Compound; Space group; Case; Theory; Remark; Result
AlGa4P2As3; Cm, no. 8; -; GFN1-xTB (tight binding); -; "Hill-averaged shear modulus GH 32.57 GPa; aggregate Young's modulus Y (VRH) 82.78 GPa; highest Γ-point phonon frequency of the simulation cell 378.3 cm^-1; Poisson's ratio (Voigt–Reuss–Hill average) 0.271; empirical-model Hv 4.918 GPa; longitudinal wave speed cL in a polycrystal 4.914 km/s"
SnIn3Au2; R3m, no. 160; -; PBEsol; -; formation enthalpy -0.2 eV/atom
Sc2Ta2Al3GaSi4; C2; -; PBEsol; doubtful: it includes the strain energy of another functional's geometry; formation enthalpy -0.3 eV/atom
Al2NiCo; P21, no. 4; (100)-oriented surface, 13.7 Å film; PBEsol; -; "mean distance to the closest neighbouring atom 2.373 Å; vertical distance between the film's topmost and bottommost nuclei 12.15 Å; minimum distance between any two atoms 2.323 Å"
In2Sc2YN5; Imm2, no. 44; (010)-oriented surface, 6.9 Å film; LDA; -; calculated lowest direct bandgap 0.842 eV
2H-WSSe; -; -; r2SCAN+D3(BJ); -; "lattice parameter a 3.233 Å; c-axis lattice parameter 12.71 Å; mass per unit volume 8.513 g/cm3; mean distance to the closest neighbouring atom 2.449 Å; average layer spacing d_avg 6.356 Å"
Rb2SiF6; Fm-3m, no. 225; (110)-oriented surface, 12.2 Å film; r²SCAN; -; surface energy σ 0.2 J/m2
m-HfO2; -; neutral interstitial Cu atom (Cu_i), 24-atom cell, O-rich; MACE-MPA-0+D3(BJ) (machine-learned potential); -; formation energy 3.5 eV
Mo3S4Se2; Cm; sheet, 2 layers; LDA; -; hole effective mass mh* harmonically averaged over directions 0.927 m_0
Ga2In2PAs3; Cm, no. 8; (010)-oriented surface, 6.2 Å film; PW91; -; valence band maximum below the vacuum level 5.0 eV
Bi2Sb4Se6Te3; C2/m, no. 12; nanosheet, 1 layer; r2SCAN+D3(BJ); -; calculated band gap 1.1 eV
Mg2Y3Lu; C2; -; PBEsol; -; "mean interatomic distance between yttrium and its 12 nearest neighbouring atoms 3.399 Å; mean interatomic distance between lutetium and its 12 nearest neighbouring atoms 3.394 Å"